Simulation summary

Calculations on gaseous Si(NMe2)2(OH)⁺ (cation of: bis(dimethylamido)(hydroxo)silicon) with ωB97M-V//ωB97X-D3(BJ) yield a ground-state spin multiplicity of 1.
Calculations on an ethylbenzene adlayer on Mo(321) (1.67 nm² cell, PhEt: ethylbenzene) with r²SCAN+rVV10//rev-vdW-DF2 (remark: not checked against measurements) yield a mean adsorption energy per adsorbate (negative if bound) (0.6 per nm²) of -2.97 eV, a mean adsorption energy per adsorbate (negative if bound) (1.2 per nm²) of -2.99 eV, a mean adsorption energy per adsorbate (negative if bound) (1.8 per nm²) of -2.96 eV and a mean adsorption energy per adsorbate (negative if bound) (2.4 per nm²) of -2.59 eV.
Calculations on the aqueous-phase reaction between H2O2 and W(O)2(OH)(OW(O)2(OH)) producing W(O)2(OH)2 and W(O)2(OH)(OOH) (in pure water, 1 M undissociated molecules, continuum solvation only) with ωB97M-V/SMD//B3LYP-D4 (remark: checked against only a few measurements) yield a Gibbs energy of reaction at 25 °C of 18.3 kJ/mol and an electronic energy of reaction of 23.0 kJ/mol.
Calculations on gaseous Ni(MeCp)(allyl) (name: (allyl)(methylcyclopentadienyl)nickel) with binary-encounter-Bethe (BEB) theory on Hartree-Fock orbitals with an ωB97M-V threshold (remark: not checked against measurements; its ionization threshold is unsure; Hartree-Fock's electronic state may differ from DFT's) yield an electron-impact ionization rate coefficient (Maxwellian electrons, kT = 2 eV) of 1.3e-15 m³/s, an electron-impact ionization rate coefficient (Maxwellian electrons, kT = 3 eV) of 6.8e-15 m³/s, an electron-impact ionization rate coefficient (Maxwellian electrons, kT = 5 eV) of 3.4e-14 m³/s and an electron-impact ionization rate coefficient (Maxwellian electrons, kT = 10 eV) of 1.5e-13 m³/s.
With ωB97M-V//ωB97X-D3(BJ), we obtain for the gas-phase reaction RuO4 + SiH(OSiH3)3 → RuO2(OSi(OSiH3)3)(OH) (second reactant: a molecular model of a hydride; surface modeled: silica) (remark: not checked against measurements) an activation enthalpy at 298 K (from separated reactants, singlet path) of 32.0 kJ/mol.
Calculations on Si2W (I4/mmm) (C11b structure, (013)[100] shear, all other stress components relaxed) with DFT (r2SCAN) yield a volume change (at 1.4% shear strain) of 0.0 %, a volume change (at 3.5% shear strain) of 0.1 %, a volume change (at 7% shear strain) of 0.4 %, a volume change (at 10.5% shear strain) of 1.0 %, a volume change (at 14% shear strain) of 1.7 % and a volume change (at 17.5% shear strain) of 2.7 %.
With r²SCAN ΔSCF, we obtain for a Mo_Al center in AlN (charge +3, atom: N with 1 Mo at 1.87 Å and 3 Al at 2.02 Å, 1.9 Å from the defect) (remark: such values missed their lab check) a core-level N 1s binding-energy shift (relative to the perfect crystal) of 2.84 eV, an initial-state part of the N 1s shift (relative to the perfect crystal) of 3.50 eV and a final-state (screening) part of the N 1s shift (relative to the perfect crystal) of -0.66 eV.
Calculations on the reaction Si-H* + Ru(EtCp)2 → Si-Ru(EtCp)* + EtCpH (Ru(EtCp)2 = bis(ethylcyclopentadienyl)ruthenium) on 4H-SiC(0001):H (one Si–H bond per topmost Si) (lateral cell area 0.98 nm², under 10 Pa of gas) with transition-state theory on rev-vdW-DF2//r²SCAN+rVV10 (remark: this method missed its lab check on sticking probabilities; a lower path may exist; crowded by its periodic images; on the hexagonally stacked one of this polytype's two terraces; the saddle covers only part of the step; the saddle may be that of another motion) yield a Arrhenius activation energy of the reaction from the adsorbed state (250 °C) of 3.31 eV and a log10 of the rate constant of the reaction from the adsorbed state in s⁻¹ (250 °C) of -19.2.
With LAK on r²SCAN geometries, we obtain for a Zn atom (bonded to 4 O at 1.94 to 2.08 Å) (the lower in coupling of 2 such) in amorphous InZnO_x (In/Zn = 1/3) (undefected host, quenched structure no. 4) (remark: such values missed their lab check; a learned potential made the glass) a quadrupole coupling C_Q of ⁶⁷Zn of 20.2 MHz.
With rev-vdW-DF2//r²SCAN+rVV10, we obtain for the CF3 adsorption complex on OH-covered amorphous HfO2, with 6.7 OH groups/nm² (non-dissociative adsorption, θ = 0.84 nm⁻²) (remark: not checked against measurements; one small patch, and a learned potential made the glass) an adsorption energy (negative if bound) of -0.42 eV.
With r²SCAN+rVV10, we obtain for MoO2Cl2 adsorbed on a full inhibitor layer of ethanol (bound by EtOH + OH* → C2H5O* + H2O; 3.4 per nm²), less one molecule per cell, on amorphous SiO2 with 4.1 OH/nm² (surface cell area 1.45 nm²) (remark: one patch of a glass that a learned potential made; the slab has a lower form) a shortest distance from the molecule's Mo to the surface's O of 2.35 Å, a height of the precursor's Mo above the undisturbed layer's top heavy atom of 0.7 Å and a net Bader charge of the adsorbed molecule of -0.08 e.
With r²SCAN ΔSCF on r²SCAN+rVV10 geometries, we obtain for an O atom (in C3H5O; bonded to C, and to Si of the surface; accepting an H bond from O) of reacted EtCOOH (split into C3H5O (on Ni and Si) and OH (on Si)) on clean NiSi(010) slab (Miller indices referred to the Pnma cell with b shortest) (adsorbed at an areal density of 0.89/nm²) (remark: not checked against measurements; the thin slab distorts; the surface is metastable, as it has a lower form; other products may be lower) a core-level O 1s binding-energy shift (relative to O bonded to C in gaseous EtCOOH, after adding the adsorbate-free surface's work function) of -1.94 eV, an initial-state part of the O 1s shift (relative to O bonded to C in gaseous EtCOOH, after adding the adsorbate-free surface's work function) of 1.60 eV and a final-state (screening) part of the O 1s shift (relative to O bonded to C in gaseous EtCOOH, after adding the adsorbate-free surface's work function) of -3.54 eV.
With DFT (r2SCAN), we obtain for wurtzite-type Al0.75Sc0.25N with indium substituted on 16.7% of the cation sites (stress-free, Al28Sc12In8N48 SQS supercell, one configuration, monodomain) (remark: the same calculation in r2SCAN+rVV10 missed its lab check) a piezoelectric constant d33 of 12.3 pm/V, a piezoelectric constant d31 of -4.9 pm/V, a piezoelectric constant d15 of -3.3 pm/V and a piezoelectric constant d33,f of a clamped film (along c) of 7.55 pm/V.
Calculations on an unsupported 1.15-nm-thick nanosheet with (111) faces, made of Al (Fm-3m) (slab of 5 atomic layers, ordered Cl adlayer (7.3 atoms/nm²) on the top surface) with PBEsol on rescaled r²SCAN geometries (remark: this method missed its lab check on elements' work functions) yield a work function (mean of the top and bottom faces) of 4.31 eV.
Calculations on a Zn atom (bonded to 4 O at 1.94 to 2.11 Å) in amorphous InZnO_x (In/Zn = 1/2) (undefected host, quenched structure no. 2) with LAK on r²SCAN geometries (remark: such values missed their lab check; a learned potential made the glass) yield a quadrupole coupling C_Q of ⁶⁷Zn of 34.0 MHz.
With HSE06 on r²SCAN geometries, we obtain for an O atom (bonded to 2 In and 1 Ga at 1.90 to 2.11 Å) in amorphous indium gallium zinc oxide with an atomic ratio of In:Ga:Zn = 2:1:1 (undefected host, quenched structure no. 5) (remark: such values missed their lab check; a learned potential made the glass) a quadrupole coupling C_Q of ¹⁷O of 4.94 MHz.